Task: estimate the GGA-PBEsol result for zinc replacing nickel (Zn_{Ni}) in B2 MnNi (No. 221) (1/16 substitution).
Answer: lattice constant a 2.874 Å, mean distance from the doped site to its 8 nearest neighbours 2.516 Å and change in volume per atom 0.466 %

Q: What does HSE give for Fe substituting for Ta (site 2 of 2) in BiTaO4 (P-1) (12.5% Fe)?
A: The lattice constant a is 5.560 Å, the lattice constant b is 7.637 Å, the lattice constant c is 7.775 Å, the mean distance from the doped site to its 6 nearest neighbours is 1.867 Å and the change in volume per atom is -1.967 %.

Q: What does GGA-PBEsol give for erbium replacing molybdenum (Er_{Mo}) in MgMoN₂ (No. 194) (1/8 substitution)?
A: The lattice constant a is 2.946 Å, the lattice constant c is 10.48 Å, the mean distance from the doped site to its 6 nearest neighbours is 2.216 Å and the change in volume per atom is 3.013 %.

Q: What does r²SCAN give for Fe substituting for Rh in V6RhCu (Pm-3) (1 in 4)?
A: The lattice constant a is 4.694 Å, the mean distance from the doped site to its 12 nearest neighbours is 2.579 Å and the change in volume per atom is -1.098 %.

Task: estimate the r²SCAN result for tin replacing bismuth (Sn_{Bi}) (site 1 of 2) in AsBi₂SbSc₄ (No. 10) (1/8 substitution).
Answer: lattice constant a 7.148 Å, lattice constant b 4.103 Å, lattice constant c 7.185 Å, mean distance from the doped site to its 6 nearest neighbours 2.993 Å and change in volume per atom -0.316 %

Q: What does r²SCAN give for antimony replacing tin (Sb_{Sn}) in Sn₂Ta₅V (No. 115) (1/8 substitution)?
A: The lattice constant a is 5.261 Å, the lattice constant c is 5.203 Å, the mean distance from the doped site to its 12 nearest neighbours is 2.922 Å and the change in volume per atom is -0.142 %.

Q: What does r²SCAN give for aluminum replacing platinum (Al_{Pt}) in Ga₂MgPt₂Zn₂ (No. 166) (1/8 substitution)?
A: The lattice constant a is 4.320 Å, the lattice constant c is 20.92 Å, the mean distance from the doped site to its 11 nearest neighbours is 2.832 Å and the change in volume per atom is 1.381 %.

Q: What does r²SCAN give for Au₄Ca₃In₂Zn₂ (No. 164)?
A: The lattice constant a is 4.598 Å and the lattice constant c is 13.79 Å.